Calculated properties

compound, space group, theory, remark, DOS near E_F (about ±0.4 eV) [states/eV per atom], degree of spin polarisation around E_F [%], maximum spin magnetic moment on a single atom [μB]
orthorhombic Mn4Pr2Si3Ge, Amm2, MS1, doubtful, 0.744, 5.68, 2.105